Calculated properties

| formula | space group | functional | depth of the opposite-spin VBM below the overall VBM [eV] | opposite-spin CBM relative to the overall CBM [eV] |
|---|---|---|---|---|
| TlYFeCl6 | C2, #5 | r²SCAN+U+rVV10 | 0.24 | 1.02 |